According to PBE, a (11-20) film of Al4C2Si (about 7 Å thick (on the ordered crystal's own axes)) has a valence band maximum below the vacuum level of 4.1 eV. According to PBE, a nanosheet of Sb2S3 (antimony(III) sulfide) in Pnma, no. 62 (layer count 3) has a valence band maximum below the vacuum level of 5.5 eV. At the PBEsol level, a neutral Si interstitial in SnSi3Ge4 in P-4m2 (32-atom cell, from the pure elements) (remark: doubtful: it includes the strain energy of another functional's geometry) shows an E_form of 2.8 eV. According to PET-OMAD-S (machine-learned potential), Ca3Hf3Sn2C2 in P-4m2, no. 115 has an elastic stiffness constant C44 of 53.29 GPa and an isotropic Poisson ratio (VRH) of 0.215.